Calculations on Cu_Ru at the Σ3 (111)[1-10] STGB in CsCl-type RuAl (solute at its minimum-energy site, area per solute 0.62 nm²) with r2SCAN yield a closest Cu-Al separation at the solute atom of 2.46 Å, a closest Cu-Ru separation at the solute atom of 2.46 Å, a Bader charge of solute Cu of -0.98 e and a Voronoi cell volume of the Cu solute of 13.1 Å3.